Computed values

Mn2IrIn (space group F-43m) by hybrid DFT (HSE06) (remark: not the ground state) => formation enthalpy -0.26 eV per atom
Pb2Cd2S3Se (space group R-3m) by DFT (LDA) (remark: without LO-TO splitting) => top zone-centre optical mode 245 cm⁻¹
ZrTi2Se6 (space group R-3), biaxially strained by +4.5% in the (0001) plane, cell otherwise fixed by r2SCAN+D3(BJ) => wavenumber of the lowest-lying optical phonon at the Brillouin zone centre (negative if imaginary) 28.47 cm⁻¹
Ti4C3 (space group Cmmm) by SCAN+rVV10 => DOS near EF (about ±0.2 eV) 0.434 states/eV per atom
SrCuZn2Ga (space group Imm2) by r2SCAN+SOC => average volume per atom 19.4 A^3/atom
Ti4CN2 (space group I-4m2) by DFT-PBEsol => DOS near EF (about ±0.2 eV) 0.658 states/eV per atom, Hill-averaged shear modulus GH 127.2 GPa, Hill-averaged Young's modulus 324.5 GPa, elastic stiffness coefficient c11 422.4 GPa, elastic stiffness coefficient c12 190.8 GPa, elastic stiffness coefficient c13 116.2 GPa
Ca3SeC3 (space group Cmmm), +0.5% uniaxial strain parallel to [010] by DFT (r2SCAN) => calculated minimum direct band gap 0.681 eV
Nb2O2IBr3 (space group P1) by r2SCAN+D3(BJ) => maximum zone-centre vibrational frequency of the computational cell 501.8 cm⁻¹, enthalpy of mixing ΔH_mix from the C2 end members NbOBr2 and NbOI2 2.390 meV atom⁻¹
TiWSi2 (space group Pmn21) by DFT-PBEsol (remark: without LO-TO splitting) => top zone-centre optical mode 428 cm⁻¹
CdPtSn2O6 (space group Cmmm), +1.5% uniaxial strain parallel to [001] by DFT-PBEsol => wavenumber of the lowest-lying optical phonon at the Brillouin zone centre (negative if imaginary) 61.46 cm⁻¹
Ge2TeSe4S2 (space group C2), -1% uniaxial strain parallel to [010] by r2SCAN+rVV10 => average volume per atom 23.9 A^3/atom
NbW4VC6 (space group P-6m2) by DFT (r2SCAN) (remark: doubtful) => e-ph resistivity at 300 K (I ∥ c) 181.7 μΩ·cm, electron-phonon coupling constant λ 0.481
Ba2CuNiO4 (space group C2/m), (001) plane strained biaxially by -1% by hybrid DFT (HSE06) => net magnetization 0.12 μB/atom
GaAlN2 (space group P4/nmm), pressure: 5 GPa by DFT (r2SCAN) => average volume per atom 8.7 A^3/atom
Au2Ga2Se3S (space group Cm) by hybrid DFT (HSE06) (remark: doubtful: it includes the strain energy of another functional's geometry) => enthalpy of mixing ΔH_mix from the I-42m end members AuGaSe2 and AuGaS2 1.963 meV atom⁻¹
ScHfN2 (space group R-3m) by DFT-PBEsol => incompressibility 245 GPa